formula  theory  remark  E$_a$ for hopping along the fast-diffusion direction [eV]  E$_{exch}$, barrier for swapping with a top-layer atom [eV]
individual Mn adatom on Cu(100) at +3% (tensile) in-plane biaxial strain  RPBE  not checked against measurements  0.469  0.459